Simulation summary

Q: What does DFT (r2SCAN) give for Cs₂AgCd (space group Cmcm, orthorhombic)?
A: The mass density is 3.70 g/cm³, the signed distance to the hull of all other phases (positive above) is 75 meV per atom, the cohesive energy per atom is 1.29 eV/atom and the N(EF) is 0.65 per eV per atom.

Task: estimate the r²SCAN+rVV10 result for the potassium metaniobate(011) surface (space group Amm2, orthorhombic) (remark: may be polar).
Answer: E_surf 1.02 J/m^2

Q: What does DFT (r2SCAN) give for Dy2Pd2Ga (space group C2/c) (remark: 4f levels left out)?
A: The calculated band gap is 0.00 eV.

Task: estimate the r²SCAN, for the best-conducting or the mean polarisation result for Ca₃CrS₅ (space group P6₃/mcm, hexagonal) (remark: above a zero of ε1 at 1.78 eV that is too damped to count).
Answer: energy of the lowest-lying plasmon mode for the most conducting or the mean polarization 3.63 eV

Task: estimate the DFT (r2SCAN) result for Th2N2Te (space group I4/mmm).
Answer: G 41.1 GPa and Young's modulus of elasticity 106 GPa

Q: What does DFT (r2SCAN) give for K₃Pt₄Cd₄ (space group I4̄3m, cubic)?
A: The E_f is -0.30 eV/atom.

Task: estimate the DFT (r2SCAN) result for Mg2Zn3SeS4 (space group Cm).
Answer: cell volume per atom 21.4 A^3/atom

Experimentally, Ba2S3 (I41md) has a density of 4.13 g/cm³ (single crystal, X-ray density, X-ray diffraction).
Q: What does DFT (r2SCAN) give for Ba₂S₃ (space group C2/c, monoclinic)?
A: The mass density is 4.06 g/cm³, the signed distance to the hull of all other phases (positive above) is 75 meV per atom and the cohesive energy per atom is 4.49 eV/atom.

Q: What does DFT (r2SCAN) give for Nd₂RhCu (space group P2₁/m, monoclinic)?
A: The G is 22 GPa and the Young's modulus of elasticity is 59 GPa.

Task: estimate the r²SCAN+rVV10 result for aluminium monoselenide (space group P6₃/mmc, hexagonal).
Answer: a-axis lattice thermal conductivity at 300 K (r2SCAN, phonon BTE) 35.13 W/(m K), b-axis κl at T = 300 K obtained by solving the BTE with the r²SCAN functional 35.13 W/(m K), c-axis lattice thermal conductivity at 300 K from the Boltzmann transport equation with r2SCAN 2.00 W/(m K), phonon MFP at 50% of cumulative κL at 300 K from the Boltzmann transport equation with r2SCAN 99.8 nm, average lattice thermal conductivity κL at 300 K without isotope scattering (Boltzmann transport equation, r2SCAN) 27.57 W/(m K) and relative weight of four-phonon processes in the scattering of heat-conducting phonons at 300 K (r2SCAN Boltzmann transport) 10.8 %

Q: What does an optimally tuned hybrid (PBE-based) give for CuHg2AlS4 (space group I-4)?
A: The tuned percentage of short-range HF exchange is 26.8 % and the Wannier function spread (tuning orbital) is 2.42 Å².

Task: estimate the hybrid DFT (HSE06) result for AgZnInTe₃ (space group Cc, monoclinic).
Answer: calculated direct band gap 1.21 eV

Task: estimate the DFT (r2SCAN) result for LiInCr4S8 (space group F-43m).
Answer: E_f -1.10 eV/atom

Task: estimate the DFT (r2SCAN) result for NbNiB₂ (space group Pnma, orthorhombic).
Answer: principal plasma energy ratio ħω_p,mid/ħω_p,max 0.83, solar-weighted absorptance of a planar surface 44 %, daylight transmittance at a film thickness of 200 nm 0.00 %, quasi-static Q_LSPR (−ε1/ε2) at 555 nm 0.00, reflectivity at 555 nm 53 % and difference in %R between polarizations (λ = 555 nm) 3 points

Q: What does hybrid DFT (HSE06) give for Cs₇O₂I₃ (space group Cmmm, orthorhombic)?
A: The calculated direct band gap is 1.98 eV.

Q: What does Meep, on r²SCAN give for Sc4ZnS2 (space group Cmcm)?
A: The dense-line contrast of the mask is 96.8 % and the mask's best-focus shift between two pitches is 6.8 nm.